First-principles data

Calculations on BaPdAuIn2 (space group P4/nmm, #129) with r2SCAN yield a volume-normalized absorption cross section of a small nanosphere in water (400–700 nm) of 29 μm²/μm³ and a volume-normalized absorption cross section of a small nanosphere in water (700–1350 nm) of 4.8 μm²/μm³.
With r2SCAN, we obtain for YRhGe2 (space group R-3m) a volume-normalized absorption cross section of a small nanosphere in water (400–700 nm) of 18 μm²/μm³ and a volume-normalized absorption cross section of a small nanosphere in water (700–1350 nm) of 7.0 μm²/μm³.
Calculations on PaRuP (space group P-6m2, #187) with r2SCAN yield a volume-normalized absorption cross section of a small nanosphere in water (400–700 nm) of 12 μm²/μm³ and a volume-normalized absorption cross section of a small nanosphere in water (700–1350 nm) of 4.6 μm²/μm³.
Calculations on Cs3Tl2Br5Cl2 (space group I4/mmm, #139) with r2SCAN+rVV10 yield a volume-normalized absorption cross section of a small nanosphere in water (400–700 nm) of 6.5 μm²/μm³ and a volume-normalized absorption cross section of a small nanosphere in water (700–1350 nm) of 18 μm²/μm³.
Calculations on MgCuSn (space group F-43m) with r2SCAN yield a volume-normalized absorption cross section of a small nanosphere in water (400–700 nm) of 18 μm²/μm³ and a volume-normalized absorption cross section of a small nanosphere in water (700–1350 nm) of 4.1 μm²/μm³.
Calculations on CoPdSe4 (space group P2/m) with r2SCAN+rVV10 yield a volume-normalized absorption cross section of a small nanosphere in water (400–700 nm) of 14 μm²/μm³ and a volume-normalized absorption cross section of a small nanosphere in water (700–1350 nm) of 4.5 μm²/μm³.
Calculations on ScIr2Si4 (space group Pnma, #62) with r2SCAN yield a volume-normalized absorption cross section of a small nanosphere in water (400–700 nm) of 11 μm²/μm³ and a volume-normalized absorption cross section of a small nanosphere in water (700–1350 nm) of 6.4 μm²/μm³.
Calculations on BaLaPt2 (space group P4/mmm, #123) with r2SCAN yield a volume-normalized absorption cross section of a small nanosphere in water (400–700 nm) of 14 μm²/μm³ and a volume-normalized absorption cross section of a small nanosphere in water (700–1350 nm) of 8.1 μm²/μm³.
With r2SCAN, we obtain for Au3Sn2 (space group Fdd2, #43) a volume-normalized absorption cross section of a small nanosphere in water (400–700 nm) of 11 μm²/μm³ and a volume-normalized absorption cross section of a small nanosphere in water (700–1350 nm) of 2.2 μm²/μm³.
Calculations on SrPd5 (space group P6/mmm, #191) with r2SCAN yield a volume-normalized absorption cross section of a small nanosphere in water (400–700 nm) of 20 μm²/μm³ and a volume-normalized absorption cross section of a small nanosphere in water (700–1350 nm) of 4.3 μm²/μm³.
With r2SCAN, we obtain for Cu2Ga3Al (space group P-4m2, #115) a volume-normalized absorption cross section of a small nanosphere in water (400–700 nm) of 10 μm²/μm³ and a volume-normalized absorption cross section of a small nanosphere in water (700–1350 nm) of 3.5 μm²/μm³.
With r2SCAN, we obtain for ZrNi5 (space group P6/mmm, #191) a volume-normalized absorption cross section of a small nanosphere in water (400–700 nm) of 15 μm²/μm³ and a volume-normalized absorption cross section of a small nanosphere in water (700–1350 nm) of 3.2 μm²/μm³.
With r2SCAN, we obtain for Ag4Sb3S8 (space group R-3m) a volume-normalized absorption cross section of a small nanosphere in water (400–700 nm) of 7.1 μm²/μm³ and a volume-normalized absorption cross section of a small nanosphere in water (700–1350 nm) of 6.8 μm²/μm³.
Calculations on AuHf4S8 (space group F-43m, #216) with r2SCAN yield a volume-normalized absorption cross section of a small nanosphere in water (400–700 nm) of 8.0 μm²/μm³ and a volume-normalized absorption cross section of a small nanosphere in water (700–1350 nm) of 2.1 μm²/μm³.
With r2SCAN+rVV10, we obtain for TaNiTe2 (space group Pmna, #53) a volume-normalized absorption cross section of a small nanosphere in water (400–700 nm) of 11 μm²/μm³ and a volume-normalized absorption cross section of a small nanosphere in water (700–1350 nm) of 4.4 μm²/μm³.
Calculations on Sr2Sn2AsP (space group P4mm, #99) with r2SCAN+rVV10 yield a volume-normalized absorption cross section of a small nanosphere in water (400–700 nm) of 22 μm²/μm³ and a volume-normalized absorption cross section of a small nanosphere in water (700–1350 nm) of 11 μm²/μm³.
Calculations on Zr3InN (space group R-3c) with r2SCAN yield a volume-normalized absorption cross section of a small nanosphere in water (400–700 nm) of 12 μm²/μm³ and a volume-normalized absorption cross section of a small nanosphere in water (700–1350 nm) of 5.6 μm²/μm³.
With r2SCAN, we obtain for Rh2TaSi (space group I4/mmm, #139) a volume-normalized absorption cross section of a small nanosphere in water (400–700 nm) of 9.6 μm²/μm³ and a volume-normalized absorption cross section of a small nanosphere in water (700–1350 nm) of 4.5 μm²/μm³.
With r2SCAN, we obtain for EuMgCdTl (space group F-43m, #216) a volume-normalized absorption cross section of a small nanosphere in water (400–700 nm) of 20 μm²/μm³ and a volume-normalized absorption cross section of a small nanosphere in water (700–1350 nm) of 3.1 μm²/μm³.
Calculations on IrPtGe4 (space group I41/amd) with r2SCAN yield a volume-normalized absorption cross section of a small nanosphere in water (400–700 nm) of 17 μm²/μm³ and a volume-normalized absorption cross section of a small nanosphere in water (700–1350 nm) of 4.5 μm²/μm³.
Calculations on La3Ir2 (space group R-3, #148) with r2SCAN yield a volume-normalized absorption cross section of a small nanosphere in water (400–700 nm) of 13 μm²/μm³ and a volume-normalized absorption cross section of a small nanosphere in water (700–1350 nm) of 5.7 μm²/μm³.
Calculations on Cr2CoNi9 (space group P4/mmm, #123) with r2SCAN yield a volume-normalized absorption cross section of a small nanosphere in water (400–700 nm) of 12 μm²/μm³ and a volume-normalized absorption cross section of a small nanosphere in water (700–1350 nm) of 3.1 μm²/μm³.
With r2SCAN, we obtain for Ca8Cu2In (space group C2/m, #12) a volume-normalized absorption cross section of a small nanosphere in water (400–700 nm) of 47 μm²/μm³ and a volume-normalized absorption cross section of a small nanosphere in water (700–1350 nm) of 5.7 μm²/μm³.
With r2SCAN, we obtain for Zr2NbGe2 (space group P4/mbm, #127) a volume-normalized absorption cross section of a small nanosphere in water (400–700 nm) of 13 μm²/μm³ and a volume-normalized absorption cross section of a small nanosphere in water (700–1350 nm) of 5.7 μm²/μm³.
With r2SCAN, we obtain for ZrIr7 (space group Fm-3m, #225) a volume-normalized absorption cross section of a small nanosphere in water (400–700 nm) of 10 μm²/μm³ and a volume-normalized absorption cross section of a small nanosphere in water (700–1350 nm) of 2.7 μm²/μm³.
Calculations on Y4PtGe8 (space group Pmm2, #25) with r2SCAN yield a volume-normalized absorption cross section of a small nanosphere in water (400–700 nm) of 15 μm²/μm³ and a volume-normalized absorption cross section of a small nanosphere in water (700–1350 nm) of 6.5 μm²/μm³.
Calculations on Sr2Au2Zn3 (space group C2/m) with r2SCAN yield a volume-normalized absorption cross section of a small nanosphere in water (400–700 nm) of 23 μm²/μm³ and a volume-normalized absorption cross section of a small nanosphere in water (700–1350 nm) of 5.3 μm²/μm³.
Calculations on Sr2Pd3CuGe4 (space group P-4m2, #115) with r2SCAN yield a volume-normalized absorption cross section of a small nanosphere in water (400–700 nm) of 24 μm²/μm³ and a volume-normalized absorption cross section of a small nanosphere in water (700–1350 nm) of 8.7 μm²/μm³.
With r2SCAN, we obtain for UAuSi (space group P-6m2) a volume-normalized absorption cross section of a small nanosphere in water (400–700 nm) of 16 μm²/μm³ and a volume-normalized absorption cross section of a small nanosphere in water (700–1350 nm) of 5.4 μm²/μm³.
Calculations on Sc2NiAg (space group Fm-3m, #225) with r2SCAN yield a volume-normalized absorption cross section of a small nanosphere in water (400–700 nm) of 22 μm²/μm³ and a volume-normalized absorption cross section of a small nanosphere in water (700–1350 nm) of 12 μm²/μm³.
Calculations on Ta4CS5 (space group C2/m, #12) with r2SCAN yield a volume-normalized absorption cross section of a small nanosphere in water (400–700 nm) of 13 μm²/μm³ and a volume-normalized absorption cross section of a small nanosphere in water (700–1350 nm) of 4.0 μm²/μm³.
Calculations on Sc5Mg2Cu2Ag (space group P4/mbm, #127) with r2SCAN yield a volume-normalized absorption cross section of a small nanosphere in water (400–700 nm) of 25 μm²/μm³ and a volume-normalized absorption cross section of a small nanosphere in water (700–1350 nm) of 7.1 μm²/μm³.